Crystal  Space group  System  Functional  Result
CuSi2N3  Cmc21  -  HSE06  theoretical minimum direct energy gap 4.309 eV
Mg2ZnO3  P-3m1  neutral antisite Zn on the Mg sublattice, supercell size: 24 atoms, reference: pure elements  PBEsol  E_f 2.79 eV